DFT results

crystal	space group	theory	result
CsC$_4$O$_3$SF$_9$	P2$_1$, No. 4	r²SCAN+rVV10	mean Bader basin volume (Cs) 34.1 Å³; mean Bader basin volume (C) 3.8 Å³; mean Bader basin volume (O) 16.8 Å³; mean Bader basin volume (S) 4.8 Å³; mean Bader basin volume (F) 14.9 Å³
Sc$_8$CS$_3$	R$\bar{3}$m, No. 166	r²SCAN	reflectance (450 nm) 38 %; reflectance (550 nm) 40 %; reflectance (633 nm) 45 %; reflectance (650 nm) 46 %
K$_3$Y$_3$HfSe$_8$ (potassium yttrium hafnium selenide)	R$\bar{3}$m, No. 166	r²SCAN+rVV10	electron mass (in the ab plane) 0.49 m_e; electron mass (along c) 1.8 m_e
Sn$_3$SeS$_2$	P$\bar{3}$m1, No. 164	r²SCAN+rVV10	nearest neighbours (Sn–S) 2.90 Å; nearest neighbours (Sn–Se) 2.98 Å
C$_{23}$H$_{29}$O$_4$P	P1, No. 1	r²SCAN+rVV10	distance to the next valence band 0.02 eV
Sr-Hf-Pt compound SrHfPt$_2$	P4/mmm, No. 123	r²SCAN	electrons per atom (filled shells, Hf 5d) 3.0; band centre from the Fermi level (filled shells, Hf 5d) -3.42 eV; electrons per atom (filled shells, Pt 5d) 9.1; band centre from the Fermi level (filled shells, Pt 5d) -3.51 eV
C10H8N2OS2	P-1	r²SCAN+rVV10	electron density of states mass 6.0 m_e; effective density of conduction states at 300 K 3.7e+20 per cm³; distance to the next conduction band 0.15 eV; hole mass 26 m_e; hole density of states mass 17 m_e; effective density of valence states at 300 K 1.7e+21 per cm³
Sn$_6$Te$_3$Se$_2$S	C2/m, No. 12	HSE06	theoretical band gap 0.00 eV